Calculated properties

Ti(NMe2)4 adsorbed on bare bixbyite In2O3(111), coverage 0.56 per nm², intact
functional: r2SCAN+rVV10
remark: not checked against measurements
adsorption energy (negative if bound): -2.82 eV

CH$_3$ adsorbate on the Al termination of Al$_3$Ta(110) with an existing C$_2$H$_5$ adlayer (2.9 C$_2$H$_5$ nm⁻²), A = 1.4 nm²
functional: r2SCAN+rVV10//rev-vdW-DF2
remark: the same calculation in rev-vdW-DF2 missed its lab check on clean surfaces
adsorption energy (negative if bound): -1.75 eV
change in adsorption energy from the clean surface (positive if weaker): 0.19 eV

H$_2$O$_2$ on aminated monoclinic HfO$_2$(001) bearing 3.8 nm⁻² bridging NH$_2$ and 3.8 nm⁻² bridging OH, not dissociated, surface concentration 0.95E14 cm-2
functional: ωB97M-V//r2SCAN+rVV10
remark: not checked against measurements; the surface is metastable, as it has a lower form
adsorption energy (negative if bound): -1.03 eV

CH$_3$Br(ads) on the mixed Si–Ti termination of C54-TiSi$_2$(131) (unit cell edges a < b < c)
functional: r2SCAN+rVV10//rev-vdW-DF2
remark: the same calculation in rev-vdW-DF2 missed its lab check
adsorption energy (negative if bound): -1.06 eV
formation energy (against CH4(g), HBr(g) and H2(g)): -0.21 eV